Calculated properties

Task: estimate the HSE06@PBE result for the (10-10) surface plane of hexagonal zinc sulfide (13.1 Å film).
Answer: electron affinity χ 3.30 eV
Measurements on ZnS (zincblende, F-43m) find an electron affinity of 3.9 eV.

Task: estimate the GGA-PBEsol result for Sb incorporated on the Sn sublattice (Sb_Sn) in Sn2CGe (space group P-4m2) (1 in 16).
Answer: N(E) within ~0.4 eV of E_F 0.209 states/eV per atom

Task: estimate the MACE-MPA-0 (machine-learned potential) result for the (11-20) surface plane of LaYO3 (lanthanum yttrium oxide) (space group P-3m1) (7.5 Å film).
Answer: surface energy σ 1.05 J m⁻²

Task: estimate the GGA-PBEsol result for the (100) surface of CeZnSbO (space group P4/nmm) (4.1 Å film).
Answer: surface energy σ 0.72 J m⁻²

Q: What does bond-order (force field) give for CdZnTe2 (space group Cm)?
A: The cell volume per atom is 30.5 A^3/atom.

Task: estimate the r²SCAN result for Sn incorporated on the Si sublattice (Sn_Si) in FeSi-type cobalt monosilicide (1 in 16).
Answer: ΔE_sub 2.62 eV

Task: estimate the PET-MAD-S 1.6 (machine-learned potential) result for ScAl2In3N6 (space group C2/m).
Answer: minimum optical phonon frequency ω_min at the Γ point (imaginary modes negative) 140.4 cm^-1

Q: What does GGA-PBEsol give for HfZrO4 (space group I41/a)?
A: The average ε_∞ is 5.365, the polarization-averaged long-wavelength refractive index is 2.316 and the double refraction (n_e − n_o) is -0.115.

Q: What does GGA-PBE give for an atomically thin sheet of MgFeClI2Br?
A: The net spin moment is 0.67 μ_B/atom.

Task: estimate the GGA-PBEsol result for ordered Ga0.5Al0.5N (space group P3m1).
Answer: cell volume per atom 10.9 A^3/atom

Q: What does PET-OMAD-S (machine-learned potential) give for the (11-20) surface plane of NbP (niobium phosphide) (space group P-6m2) (8.2 Å film)?
A: The surface energy σ is 2.43 J m⁻².

Q: What does WC give for Cd2AlCr3S8 (space group R-3m) (remark: doubtful)?
A: The hole effective mass (harmonic mean over directions) is 2.054 mₑ.

Q: What does DFT-LDA give for Li2Sn5 (space group P4/mbm) (remark: doubtful)?
A: The N(E) within ~0.4 eV of E_F is 0.349 states/eV per atom.

Q: What does r²SCAN give for the (11-20) surface plane of ordered Zr0.5Ti0.5N (space group P-6m2) (6.1 Å film)?
A: The vacuum work function is 3.58 eV.

Q: What does GGA-PBE give for a sheet of WSeTe (remark: doubtful)?
A: The ionization potential is 5.24 eV.

Q: What does HSE give for the (11-20) surface plane of 3R-AgRhO2 (9.3 Å film)?
A: The electron affinity χ is 4.09 eV.

Q: What does r²SCAN+D3(BJ) give for the (100) surface of GaAl2Sb2As (space group Imm2) (10.7 Å film)?
A: The ionization potential is 5.15 eV.

Task: estimate the GGA-PBEsol result for Na6MnCl8 (space group Fm-3m).
Answer: VRH Poisson's ratio 0.255, longitudinal wave velocity of the polycrystalline aggregate 4.175 km/s, isotropic aggregate V_S 2.394 km/s and elastic-constant Debye temperature T_D 278.1 K

Q: What does GGA-PBEsol give for ordered AlP0.2As0.8 (space group R3m)?
A: The cell volume per atom is 22.4 A^3/atom.

Task: estimate the GGA-PBEsol result for the (10-10) surface plane of Hf2ZrC3 (space group P-3m1) (5.7 Å film).
Answer: surface energy σ 4.12 J m⁻²

Task: estimate the DFT-LDA result for an atomically thin sheet of NbWS4 (space group C2/m) (1 layer).
Answer: N(E) within ~0.2 eV of E_F 0.463 states/eV per atom

Task: estimate the SCAN result for a neutral Mg-on-V antisite in MgV2O6 (space group C2/m) (27-atom cell).
Answer: net spin magnetisation per cell 1 μ_B and highest spin moment of any atom 0.417 μ_B

Task: estimate the RPBE result for the (11-20) surface plane of ordered Hg0.4Mg0.6S0.8Se0.2 (space group R3m) (8.2 Å film).
Answer: electron affinity χ 3.88 eV

Q: What does GGA-PBEsol give for the (0001) surface plane of corundum-type titanium(III) oxide (space group R-3c) (6.9 Å film)?
A: The surface energy σ is 1.84 J m⁻².